PBEsol gives In8AlGaP4Sb6 (C2) (remark: doubtful: it relaxed to a cell whose proportions differ from the given one's by over 8%) a computed band gap of 0.00 eV.
PBEsol+DMFT gives a substitutional Ge impurity at the Sn site in hexagonal Sn$_2$NiY$_6$ (P$\bar{6}$2m, no. 189) (substituted fraction x = 1/6) a largest lasting moment of a d shell in the paramagnet of 0.058 μB and a largest instantaneous moment of a d shell of 1.040 μB.
PBEsol predicts that neutral Cu in an interstitial position in perovskite barium stannate (relative to the pure elements, supercell of 40 atoms) has a formation energy of 4.14 eV.
PBEsol gives orthorhombic Mg$_3$CaF$_8$ (Immm, no. 71) a bulk modulus of 88 GPa.
SevenNet-l3i5 (machine-learned potential) gives a neutral Bi-on-Te antisite (site 5 of 10) in Ge2Bi2Te5 (P1) (36-atom cell, from the pure elements) a formation energy of 0.75 eV.
LDA gives a freestanding sheet of monoclinic CdTlFBr$_2$ (P2$_1$/m, no. 11) (number of layers: 2) a computed band gap of 3.20 eV.
PBEsol+DMFT gives monoclinic CrTa$_2$S$_5$Se (Cm, no. 8) a largest lasting moment of a d shell in the paramagnet of 1.773 μB and a largest instantaneous moment of a d shell of 2.490 μB.
PET-OMAD-S (machine-learned potential) gives orthorhombic Pt$_5$Ta$_3$ (Cmmm, no. 65) a volume of 15.7 Å³ per atom.
HSE06 gives a substitutional As impurity at the Te site (site 2 of 2) in trigonal ordered WSSe$_{0.5}$Te$_{0.5}$ (P3m1, no. 156) (substituted fraction x = 1/6) (remark: doubtful: it includes the strain energy of another functional's geometry) a substitution energy of 0.24 eV.
WC predicts that a (001) film of WCr2 (about 13 Å thick) (remark: doubtful) has a density of states within about 0.2 eV of the Fermi level of 0.791 states/eV per atom, a spin polarisation near the Fermi level of 14.87 % and a largest spin moment on one atom of 2.507 μB.
EAM (force field) predicts that cubic Cu$_4$PtTi (F$\bar{4}$3m, no. 216) has a shear modulus (Hill average) of 66.57 GPa, a Young's modulus (Hill average) of 176.1 GPa, an elastic constant C11 of 238.7 GPa, an elastic constant C12 of 129.4 GPa, an elastic constant C44 of 75.96 GPa and a Poisson's ratio (Hill average) of 0.323.
r2SCAN+SOC predicts that a tetragonal PdTaTiHf(110) slab (P4mm, no. 99) (6.8 Å thick) has a computed band gap of 0.00 eV.